Computed values

Within optB88-vdW, monoclinic Pd2Se3S in #4 ((001) in-plane biaxial strain of -1.5%) is found to have a theoretical band gap of 0.00 eV.